Na-doped wurtzite ZnO with 8.33% cation substitution and compensating O vacancies on 4.17% of O sites, fully relaxed Zn₄₄Na₄O₄₆ supercell, one special quasi-random structure by r2SCAN meta-GGA (remark: not checked against measurements) => unit-cell dimension a 3.268 Å, c lattice parameter 5.254 Å
tetragonal TaAl₃ (#139), D0_22 structure, held at a fixed hydrostatic pressure of 8 GPa by GGA-PBEsol => length of lattice vector a 3.766 Å, unit-cell parameter c 8.352 Å
h-BN-like ZnS with 33.3% Cd substitution on the cation sublattice, layers constrained to be planar, fully relaxed Zn₃₂Cd₁₆S₄₈ supercell, one special quasi-random structure by r2SCAN meta-GGA (remark: not checked against measurements) => unit-cell dimension a 4.083 Å, c lattice parameter 5.920 Å
(Hf, C)-codoped zb-Al₀.₆₇Sc₀.₃₃N (Hf on 8.33% of cation sites, C on 8.33% of anion sites), fully relaxed Al₂₈Sc₁₆Hf₄C₄N₄₄ supercell, one special quasi-random structure by r2SCAN+rVV10 (remark: not checked against measurements) => unit-cell dimension a 4.592 Å
cubic Ru (#225), isobaric, 8 GPa hydrostatic pressure by GGA-PBEsol => length of lattice vector a 3.741 Å
planar-constrained hexagonal h-AlN with 8.33% of the cations replaced by Mg and 8.33% by Si, lattice-matched in plane to wurtzite (0001), biaxially strained by -3%, one SQS supercell (Al₄₀Mg₄Si₄N₄₈) by DFT-LDA (remark: not checked against measurements) => unit-cell dimension a 3.001 Å, c lattice parameter 4.586 Å
perovskite (KTaO₃)_8 containing 4 substitutional Nb at Ta positions, Cc (No. 9), one stress-free SQS cell, pseudocubic setting with a ≤ b ≤ c by r2SCAN+rVV10 (remark: not checked against measurements) => length of lattice vector a 3.991 Å, lattice parameter b 3.992 Å, unit cell parameter c 3.992 Å, V_cell/Z 63.62 Å^3, average cation–anion–cation bond angle between linked octahedra 175.0 degrees
orthorhombic Lu₂Ni₂In (#65), cell chosen so that a < b by r2SCAN meta-GGA => length of lattice vector a 3.820 Å, lattice parameter b 13.9643 Å, unit-cell parameter c 3.5704 Å
perovskite-phase SrTiO₃ with Nd occupying 1 of the Sr sites and Al occupying 1 of the Ti sites in 8 formula units, single stress-free SQS cell, P1, axes a_pc ≤ b_pc ≤ c_pc by r2SCAN+rVV10 (remark: not checked against measurements) => length of lattice vector a 3.868 Å, lattice parameter b 3.881 Å, unit cell parameter c 3.882 Å, V_cell/Z 58.27 Å^3, average cation–anion–cation bond angle between linked octahedra 170.1 degrees, maximum absolute deviation of the lattice angles α, β, γ from 90° 0.2 degrees
rock salt Al0.75Sc0.25N with P on 4.17% of the anion sites, stress-free, one quasi-random Al36Sc12P2N46 cell by r2SCAN+rVV10 (remark: not checked against measurements) => unit-cell dimension a 4.220 Å
orthorhombic LuCu₂ (#74) by RPBE => length of lattice vector a 4.2979 Å, lattice parameter b 6.7483 Å, unit-cell parameter c 7.3675 Å
ZnO, layered hexagonal, buckling suppressed by constraint, Al dopant on 8.33% and compensating V_cation on 4.17% of cation sites, fully relaxed Zn₄₂Al₄O₄₈ supercell, one special quasi-random structure by GGA-PBEsol => unit-cell dimension a 3.399 Å, c lattice parameter 4.434 Å
planar-constrained hexagonal h-AlN with 16.7% of the cations replaced by Mg and 16.7% by Ge, fully relaxed Al₃₂Mg₈Ge₈N₄₈ supercell, one special quasi-random structure by r2SCAN+rVV10 (remark: not checked against measurements) => unit-cell dimension a 3.330 Å, c lattice parameter 4.223 Å
zinc blende Zn0.67Mg0.33O with uncompensated vacancies on 4.17% of the O sites, fully relaxed Zn₃₂Mg₁₆O₄₆ supercell, one special quasi-random structure by r2SCAN+rVV10 (remark: not checked against measurements) => unit-cell dimension a 4.513 Å
Zn₀.₆₇Mg₀.₃₃O, layered hexagonal, buckling suppressed by constraint, Ge dopant on 4.17% and compensating V_cation on 4.17% of cation sites, fully relaxed Zn₂₈Mg₁₆Ge₂O₄₈ supercell, one special quasi-random structure by DFT-LDA (remark: not checked against measurements) => unit-cell dimension a 3.403 Å, c lattice parameter 4.281 Å
polar orthorhombic (Pca21) Hf0.5Zr0.5O2 with Ti on 12.5% of the cation sites, (111) film at +2% biaxial strain, one quasi-random Hf14Zr14Ti4O64 cell by DFT-LDA (remark: not checked against measurements) => unit-cell dimension a 5.237 Å, lattice constant b 4.984 Å, c lattice parameter 5.017 Å
zinc blende AlN with Sr on 12.5% of the cation sites and Hf on 12.5% of the cation sites, stress-free, one quasi-random Al36Sr6Hf6N48 cell by r2SCAN meta-GGA (remark: not checked against measurements) => unit-cell dimension a 4.582 Å
(111)-oriented rock-salt MgO/CaO superlattice, cation planes per layer: 2/2, stress: 0, space group: R3̄m, axes: pseudocubic, a ≤ b ≤ c by GGA-PBEsol (remark: not checked against measurements) => length of lattice vector a 4.500 Å, lattice parameter b 4.500 Å, unit cell parameter c 4.500 Å, V_cell/Z 22.78 Å^3, maximum absolute deviation of the lattice angles α, β, γ from 90° 0.1 degrees